DFT results

Task: estimate the HSE06 + spin-orbit coupling result for the CdTe/MgSe0.3125Te0.6875 heterojunction, pseudomorphic on MgSe0.3125Te0.6875(110).
Answer: electron barrier from the first layer into the second 0.602 eV, hole barrier from the first layer into the second 0.991 eV, computed first layer's gap 1.21 eV and computed second layer's gap 2.80 eV

Q: What does r2SCAN+rVV10 give for InAs(110) on top of Bi2Sn2O7(110)?
A: The work of separation is 0.391 J/m², the shortest distance across is 1.84 Å and the interface dipole is -0.557 eV.

Task: estimate the r²SCAN result for Mn3Fe3Co2Ni4 [P4/mmm].
Answer: shear modulus 83 GPa and Young's modulus 213 GPa

Task: estimate the HSE06 + spin-orbit coupling result for the Zn0.9375Cd0.0625S0.25Se0.75/In0.25Al0.75P heterojunction, pseudomorphic on GaAs0.5P0.5(110) (remark: this method failed a lab check: barrier for electrons).
Answer: electron barrier from the first layer into the second -0.0378 eV